Simulation summary

Task: estimate the HSE06 on r2SCAN geometries result for an O atom (neighbours Zn at 2.02 Å (which has 4 O), Zn at 2.08 Å (4 O), In at 2.13 Å (5 O), In at 2.44 Å (6 O), In at 2.45 Å (5 O); 2.45 Å from the defect) at interstitial H (charge -1; as H on metal; nearest metals In at 1.9 Å, In at 1.9 Å, Zn at 2.3 Å, In at 2.7 Å and Ga at 3.3 Å) in a-InGaZnO (In:Ga:Zn = 3:2:1) (remark: such values missed their lab check; a learned potential made the glass; usually not the lowest form at this charge).
Answer: ¹⁷O quadrupolar coupling constant C_Q -1.29 MHz and asymmetry parameter of the nuclear quadrupole interaction 0.43

Task: estimate the optB88-vdW//rev-vdW-DF2 result for Co/Si-terminated CoSi(100) precovered with 1.9 (EtCp) per nm², with SiH2I2 adsorbed (lateral cell area: 1.56 nm²) (remark: the same calculation in rev-vdW-DF2 missed its lab check on clean surfaces; it may split as it lands; an adsorbate has partly split; an adsorbed state may be short-lived; the clean surface's cell may differ in width).
Answer: adsorption energy relative to that on the clean surface (positive = destabilized) 0.03 eV

Task: estimate the rev-vdW-DF2 on r2SCAN+rVV10 geometries result for the reaction Sn-O + HBr → Sn-Br + H-O of one molecule with one Sn-O bond in SnO2 in the amorphous state (bond selected as typical, Sn–O distance 2.17 Å, first shell of 6 O for the attacked Sn and 3 Sn for the leaving O, Sn–O–Sn angles involving the bond 101°, 106°) (remark: the same calculation in r2SCAN+rVV10 missed its lab check on reaction energies; a learned potential made the glass; other bonds change too; the search is unsure in glasses with a metal; the molecule falls apart with no barrier).
Answer: overall reaction energy from the free gas molecule and guest-free glass to the product (negative if downhill) 1.92 eV

Task: estimate the r2SCAN meta-GGA result for an O atom (bonded to 1 Ga and 2 Zn; 3.24 Å from the defect) at an O vacancy holding one H (charge +1; as H on metal; the missing O was bonded to 1 Ga and 3 Zn; nearest metals Ga at 1.8 Å, Zn at 2.0 Å, Zn at 2.5 Å, Zn at 2.7 Å and Ga at 3.2 Å) in amorphous oxide of Ga and Zn in the atomic ratio 1:5 (remark: not checked against measurements; a learned potential made the glass; without the cell's charged background, about 0.2 eV higher per unit of positive charge; with the core hole its sign may differ).
Answer: initial-state oxygen 1s core-electron binding energy minus its mean value in the film without defects 0.20 eV and initial-state ΔBE(O 1s) vs. the same atom without the defect 0.36 eV

Task: estimate the ωB97X-D3(BJ) result for the gas-phase adduct of Ta(CH3)3Cl2 with CH3CH2OH preceding protonolysis to Ta(CH3CH2O)(CH3)3Cl and HCl (2S+1 = 1).
Answer: interatomic distance R(Ta-Cl) for the bond cleaved during the reaction 2.35 angstrom, Ta–Cl Mayer BO (bond cleaved in the reaction) 1.08, interatomic distance R(H-O) for the bond cleaved during the reaction 0.97 angstrom, H–O Mayer BO (bond cleaved in the reaction) 0.94, Ta–O distance (bond formed in the reaction) 2.46 angstrom and tantalum-oxygen bond order from Mayer analysis for the bond that the reaction forms 0.24

Task: estimate the RPBE result for the O–vacancy complex (OSe–VSe) in 2H-WSe2 (2H polytype, at the measured lattice, charge -1, Cs but nearly C3v symmetry, local vibrational mode: the 3rd highest of 3).
Answer: ν_harm 462 cm⁻¹

Task: estimate the r2SCAN ΔSCF on r2SCAN+rVV10 geometries result for a C atom (bonded to 2 H, C and Si) of intact adsorbed Si(nPr)Cl3 on OH-terminated anatase TiO2(001) (4.7 terminal OH nm⁻²) (coverage = 0.78/nm2) (remark: not checked against measurements; the real surface's full reconstruction is left out).
Answer: core-level C 1s binding-energy shift (relative to C bonded to 2 H, C and Si in gaseous Si(nPr)Cl3) -1.14 eV, initial-state part of the C 1s shift (relative to C bonded to 2 H, C and Si in gaseous Si(nPr)Cl3) 0.06 eV and final-state (screening) part of the C 1s shift (relative to C bonded to 2 H, C and Si in gaseous Si(nPr)Cl3) -1.20 eV

Q: What does RPBE//rev-vdW-DF2 give for the reaction Mo(CH3C(O)CC(CH3)O)(acac)* → Mo(acac)* + CH3C(O)CC(CH3)O* on Mo(110) precovered with 11.4 O per nm² (1.75 nm² cell, acac: acetylacetonate) (remark: the layer has a lower arrangement that the search missed; the layer rearranges into a higher form than its reference, and a lower one may exist; the barrier may be too low, as DFT didn't follow the whole path; the clean surface was searched harder than the layer; the clean surface's cell may differ in width)?
A: The ETS(covered) − ETS(clean), both relative to the gas phase is 3.44 eV.

Task: estimate the HISS result for V_O defect in the interface region of Al2SiO5 on GaN(0001) (1.5 Å deep in amorphous Al2SiO5, from the N-face GaN(000-1) interface (no. 2), at a site with bonds to 2 Al and 1 Si) (remark: one site in one model; the defect moves or rebonds away from this site; its rebonding leaves an atom further out short of a bond; a lower structure may be missing; the same calculation in HSE06 missed its lab check).
Answer: Fermi level position above the GaN VBM where the stable charge state changes between +2 and 0 3.79 eV

Task: estimate the DFT-LDA result for a bilayer of H-MoSTe (Te-Mo-S from the bottom) on MoSe2 in AbA AbA stacking (atomic planes listed from the bottom, A/B/C for anions, layers strained to share one in-plane unit cell) (remark: not checked against measurements).
Answer: total energy referenced to the AbA BcB-stacked structure 64.50 meV per unit cell, vdW gap d_vdW (atomic plane to atomic plane) 3.975 angstrom and Δφ (electrostatic potential in vacuum, above minus below) -1319.9 mV

Task: estimate the harmonic transition-state theory on rev-vdW-DF2 result for H transfer from EtCp* to the Ir(100) surface to form cyclo[C(CH2CH2)CHCHCHCH]* and H* (remark: this method missed its lab check on barriers).
Answer: 200 °C forward rate constant, log10(k/s⁻¹) 8.6, 300 °C forward rate constant, log10(k/s⁻¹) 9.1, 400 °C forward rate constant, log10(k/s⁻¹) 9.6 and log10 of the site-normalized backward rate constant in s⁻¹ at unit coverages, 300 °C 4.9

Q: What does r2SCAN+rVV10//rev-vdW-DF2 give for the surface step H2* + F* → HF* + H* over Si-terminated Mo5Si3(110) (remark: the same calculation in rev-vdW-DF2 missed its lab check; DFT didn't follow the whole path)?
A: The ETS − EIS, with the reactants adsorbed separately as the initial state is 0.92 eV.